According to r²SCANh, PdSnF6 [R-3m] has a calculated bandgap of 2.03 eV.

According to SevenNet-l3i5 (machine-learned potential), BaFeCoP2 [C2] has an arithmetic mean of the Voigt and Reuss shear moduli of 44.41 GPa, a Hill-averaged Young's modulus of 114.0 GPa, a highest Γ-point phonon frequency of the simulation cell of 416.8 cm^-1, an energy relative to the I-4m2 ordering of -10.45 meV atom⁻¹, a Poisson's ratio (Voigt–Reuss–Hill average) of 0.283 and a v_L (polycrystal) of 5.036 km/s.

At the revTPSS level, GeAsSe [Pnna] (remark: doubtful) shows an orientationally averaged effective hole mass (harmonic average) of 0.725 m0.

According to r2SCAN meta-GGA, RhRu3 [Pmm2, No. 25] has a calculated bandgap of 0.00 eV.

At the r2SCAN meta-GGA level, BiTi2 [I4/mmm, No. 139] (at 4 gigapascals) shows a unit cell dimension a of 4.047 Å, a unit cell dimension c of 14.35 Å, a density ρ of 8.615 g cm⁻³, a ⟨d_NN⟩ of 2.849 Å, a d_min(Ti–first shell) of 2.843 Å and a maximum distance from Ti to its first-shell neighbors of 3.009 Å.

According to HSE06 hybrid DFT, In2Al4As3P3 [P3m1] (-0.75% biaxial strain in the (0001) plane) has a volume per atom of 23.1 Å³/atom.

According to PET-OMat-S (machine-learned potential), GaAg4Y [Cmmm, No. 65] (remark: without LO-TO splitting) has a highest Γ-point phonon frequency of 210 cm^-1.

According to HSE06 hybrid DFT, Tl3KI4 [Cmmm, No. 65] has a calculated direct gap E_g,dir of 3.038 eV.

According to PET-OMat-S (machine-learned potential), Ni2TaZrSi4 [P4mm, No. 99] has a bulk modulus B_0 of 153 GPa.

According to DFT (PBEsol), Mg2SiO4 (magnesium orthosilicate) [P-3m1, No. 164] has an electron effective mass m* of 0.40 m0.

At the HISS level, Al3InN3Sb [Cm, No. 8] shows a calculated bandgap of 0.00 eV.

At the AM05 level, HgPbSrO2Cl2 [Cm, No. 8] shows an electron effective mass m* of 0.69 m0.

According to DFT-LDA, C10H12N2O8S2 [P-1, No. 2] (remark: doubtful: it includes the strain energy of another functional's geometry) has an E_form of -0.56 eV/atom.

According to DFT (PBEsol), In7GaAs5Sb3 [R3m] has a calculated bandgap of 0.00 eV.

According to r2SCAN meta-GGA, Bi3Mn4 [C2/m, No. 12] (remark: doubtful) has a volume per atom of 23.1 Å³/atom.

At the r²SCAN+rVV10 level, Al3Ni2 [I4/mmm, No. 139] shows a volume per atom of 12.4 Å³/atom.

According to r2SCAN meta-GGA, Sn2RhNiLa [P4/nmm, No. 129] (under biaxial strain of -4.5% in the (001) plane) (remark: doubtful) has a near-Fermi-level density of states (DOS, window half-width ≈ 0.2 eV) of 0.496 states/eV per atom.

At the r2SCAN meta-GGA level, Ca2FeCuO4 [Cmmm] shows a density ρ of 4.563 g cm⁻³, a ⟨d_NN⟩ of 2.048 Å, a unit cell dimension a of 6.359 Å, a b-axis length of 7.817 Å, a unit cell dimension c of 3.859 Å and an avg. NN distance at the Fe site (4 neighbors) of 1.896 Å.

At the r2SCAN meta-GGA level, Sc2TiC2 [C2/m] (on the lattice of Sc2MnC2) shows a near-Fermi-level density of states (DOS, window half-width ≈ 0.2 eV) of 0.564 states/eV per atom.

According to PBEsol0, Sc6AsN5 [P31m, No. 157] has a calculated bandgap of 3.42 eV.

At the PET-MAD-S 1.6 (machine-learned potential) level, SnAl2ZnN4 [I-42m, No. 121] shows an arithmetic mean of the Voigt and Reuss shear moduli of 99.93 GPa, a Hill-averaged Young's modulus of 252.2 GPa, a single-crystal elastic constant C11 of 247.2 GPa, a single-crystal elastic constant C12 of 138.5 GPa, a single-crystal elastic constant C13 of 139.6 GPa and a single-crystal elastic constant C33 of 261.1 GPa.

At the r2SCAN meta-GGA level, TaPb2 [Fddd] (on the lattice of TaSn2) shows a ⟨d_NN⟩ of 2.885 Å and an avg. NN distance at the Pb site (15 neighbors) of 3.373 Å.

At the DFT (PBEsol) level, MoO2 (molybdenum dioxide) [Pa-3, No. 205] shows a calculated bandgap of 0.00 eV.

At the r2SCAN meta-GGA level, Ir7Ni3 [C2/m] (+0.75% biaxial strain in the (001) plane) (remark: doubtful) shows a net magnetization of 0.45 Bohr magnetons per atom.